Simulation summary

compound, symmetry, theory, result
rhombohedral LiAgSr2Br6, "R3, rhombohedral", HSE06, calculated minimum direct band gap 4.48 eV; calculated band gap with SOC 4.46 eV
Pd5In3, Pbam, r2SCAN, shear modulus G 35.4 GPa; Young's modulus 98.1 GPa; Poisson ratio (ν) 0.39; crystal density 10.9 g/cm3; bulk modulus under hydrostatic loading 144 GPa; elastic anisotropy index Aᵁ 0.82
trigonal Co3B7O13Cl boracite, -, r2SCAN+U, ab-plane hole mass 9.6 m_0; c-axis hole effective mass 5.8 m_0
Na6CdSi2, C2/m, r2SCAN, effective mass of holes in the b direction 0.23 m_0; effective hole mass 7° away from the [101] direction 0.83 m_0; effective hole mass 2° away from the [10−1] direction 8.7 m_0
rhombohedral NaBi2FeO6, "R3, rhombohedral", r2SCAN+U, shear modulus G 48.8 GPa; Young's modulus 127 GPa; Poisson ratio (ν) 0.31; crystal density 7.30 g/cm3; bulk modulus under hydrostatic loading 104 GPa; elastic anisotropy index Aᵁ 0.45
monoclinic Tl3Sb2AsTe6, "C2/m, monoclinic", r2SCAN+rVV10, hull distance 9 meV per atom; cohesive energy E_c 2.76 eV per atom; crystal density 7.28 g/cm3; DFT+SOC formation energy -0.170 eV per atom
monoclinic Sr2Ni5B4, "C2/m, monoclinic", r2SCAN, reflectance at a wavelength of 450 nm 46 %; reflectance at a wavelength of 550 nm 50 %; reflectance at a wavelength of 633 nm 55 %; reflectance at a wavelength of 650 nm 56 %
triclinic C30H18N4O6, "P1, triclinic", r2SCAN+rVV10 shifted to the HSE06 gap, refractive index n at 24° from [100] (λ = 589 nm) 1.81; principal refractive index at 589 nm (axis inclined 47° to c) 1.97; principal refractive index at 589 nm (axis inclined 44° to c) 2.26
tetragonal C6H5F, "P4_32_12, tetragonal", r2SCAN+rVV10, electron band mass 3.50 m_0
monoclinic La2HgOsO8, "C2/m, monoclinic", r2SCAN, mean atomic volume 15.0 A^3/atom
monoclinic Cs2RaNb2O7, "C2/m, monoclinic", r2SCAN, mean atoms-in-molecules (AIM) basin volume for Cs 32.3 Å^3; mean atoms-in-molecules (AIM) basin volume for Ra 23.4 Å^3; mean atoms-in-molecules (AIM) basin volume for Nb 9.4 Å^3; mean atoms-in-molecules (AIM) basin volume for O 13.9 Å^3
CaMoF5, P21/c, r2SCAN+U, mean atomic volume 15.4 A^3/atom
orthorhombic Ba2Pt5Cu5, "Pmmm, orthorhombic", r2SCAN, interband part of Im ε(ω) at a photon energy of 3 eV 13; interband part of Im ε(ω) at a photon energy of 5 eV 6.1
tetragonal LaRu2Sn2, "I4/mmm, tetragonal", r2SCAN, interband part of Im ε(ω) at a photon energy of 0.5 eV 31; interband part of Im ε(ω) at a photon energy of 0.75 eV 24; interband part of Im ε(ω) at a photon energy of 1 eV 16; interband part of Im ε(ω) at a photon energy of 1.25 eV 15; interband part of Im ε(ω) at a photon energy of 1.5 eV 20; interband part of Im ε(ω) at a photon energy of 2 eV 15
monoclinic Fe3Ni4Ir, "C2/m, monoclinic", r2SCAN, fractional change in magnetic moment per fractional change in volume 0.52; bulk modulus under hydrostatic loading 215 GPa
Sc2ZrRh4Zn, R-3m, r2SCAN, zinc 3d occupation number per atom 10; centroid of the occupied Zn 3d PDOS (E_F = 0) -7.23 eV
orthorhombic MoNiB, "Pnma, orthorhombic", r2SCAN, mean atoms-in-molecules (AIM) basin volume for Mo 12.3 Å^3; mean atoms-in-molecules (AIM) basin volume for Ni 9.8 Å^3; mean atoms-in-molecules (AIM) basin volume for B 8.5 Å^3
La2AgZn2, P4/mbm, r2SCAN, electronic density of states at the Fermi level N(E_F) 0.81 per eV per atom
monoclinic Mg8Ir2Cu, "C2/m, monoclinic", r2SCAN, CIE L* 82; CIELAB red-green coordinate a* 0.00; CIE 1976 b* coordinate -1; metric chroma C*_ab 1
tetragonal Ca2Cu4GeSb3, "P-4m2, tetragonal", r2SCAN, interband part of Im ε(ω) at a photon energy of 0.5 eV 98; interband part of Im ε(ω) at a photon energy of 0.75 eV 29; interband part of Im ε(ω) at a photon energy of 1 eV 20; interband part of Im ε(ω) at a photon energy of 1.25 eV 13; interband part of Im ε(ω) at a photon energy of 1.5 eV 7.7; interband part of Im ε(ω) at a photon energy of 2 eV 11
orthorhombic Zr3AuZn3, "Imm2, orthorhombic", r2SCAN, Zr 4d partial density of states at the Fermi level per eV per Zr atom 1.02; Au 5d partial density of states at the Fermi level per eV per Au atom 0.10; Zn 3d partial density of states at the Fermi level per eV per Zn atom 0.016
rhombohedral Rb2LiPbF6, "R-3m, rhombohedral", r2SCAN, mean atoms-in-molecules (AIM) basin volume for Rb 26.2 Å^3; mean atoms-in-molecules (AIM) basin volume for Li 3.2 Å^3; mean atoms-in-molecules (AIM) basin volume for Pb 17.4 Å^3; mean atoms-in-molecules (AIM) basin volume for F 17.1 Å^3
monoclinic CuMn5Br12, "C2/m, monoclinic", r2SCAN+U+rVV10, mean atoms-in-molecules (AIM) basin volume for Cu 11.7 Å^3; mean atoms-in-molecules (AIM) basin volume for Mn 12.1 Å^3; mean atoms-in-molecules (AIM) basin volume for Br 33.5 Å^3
cubic Pt7Ag, "Fm-3m, cubic", r2SCAN, electronic density of states at the Fermi level N(E_F) 1.24 per eV per atom
tetragonal YB2C, "P4_2/mbc, tetragonal", r2SCAN, shear modulus G 148 GPa; Young's modulus 349 GPa; Poisson ratio (ν) 0.18; crystal density 4.72 g/cm3; bulk modulus under hydrostatic loading 179 GPa; elastic anisotropy index Aᵁ 0.29
C9H6FeO8, P-1, r2SCAN+rVV10, single-crystal elastic constant C11 18.9 GPa; single-crystal elastic constant C12 9.4 GPa; single-crystal elastic constant C13 7.8 GPa; single-crystal elastic constant C22 21.3 GPa; single-crystal elastic constant C23 10.6 GPa; single-crystal elastic constant C33 18.5 GPa
cubic YbNi4Tl, "F-43m, cubic", r2SCAN, magnetization 0.12 T; spin polarization P at the Fermi energy -45 %
Nb3Ni2Pt3, Immm, r2SCAN, reflectance at a wavelength of 450 nm 56 %; reflectance at a wavelength of 550 nm 62 %; reflectance at a wavelength of 633 nm 63 %; reflectance at a wavelength of 650 nm 63 %
tetragonal BeSe, "P4/nmm, tetragonal", r2SCAN+rVV10, electron band mass 0.43 m_0
hexagonal Y(ClO4)3, "P6_3/m, hexagonal", r2SCAN, shear modulus G 14.1 GPa; Young's modulus 37.4 GPa; Poisson ratio (ν) 0.32; crystal density 2.97 g/cm3; bulk modulus under hydrostatic loading 31.7 GPa; elastic anisotropy index Aᵁ 0.64
hexagonal YFeNi4, "P-6m2, hexagonal", r2SCAN, mean atomic volume 13.7 A^3/atom
EuAtCl, Pnma, HSE06, calculated energy band gap 3.19 eV